Computed values

body-centered cubic Ta, (110) face, 18.6 Å film | LDA | work function 5.0 eV; vs experiment: work function 4.8 eV (bcc, single crystal, (110) face, thermionic emission)
Hg-Cd compound HgCd in R$\bar{3}$m, (11$\bar{2}$0) face, 10.6 Å film | PBEsol | work function 4.1 eV
FeB-type TiSi in Pnma, (001) surface, 12.3 Å film | PBE | work function 4.1 eV
orthorhombic TiNiSi in Pnma, (001) surface, 7.0 Å film | PBE | work function 3.9 eV
Si2CGe in I-42d, (110) surface, 8.8 Å film | PBEsol | work function 4.7 eV
indium gallium phosphide InGaP$_{2}$ in R$\bar{3}$m, (11$\bar{2}$0) face, 5.7 Å film | LDA | work function 5.0 eV
TaNbC2 in P-6m2, (11-20) surface, 3.7 Å film | r2SCAN | work function 4.0 eV
nickel silicide NiSi, thin film exposing the (001) face, about 11 Å thick, with Co for the outermost Ni | PBE | work function 4.7 eV
C$_{2}$SiV in R3m, (11$\bar{2}$0) face, 9.2 Å film | PBEsol | work function 4.5 eV
layered perovskite O$_{4}$Sr$_{2}$V, (001) face, 6.3 Å film | r²SCAN+rVV10 | work function 2.0 eV
YVSi2 in Pmc21, (010) surface, 5.4 Å film | PBE | work function 3.3 eV
Au-In compound AuIn$_{2}$, thin film exposing the (111) face, about 11 Å thick, with Al for the outermost In | r2SCAN | work function 4.4 eV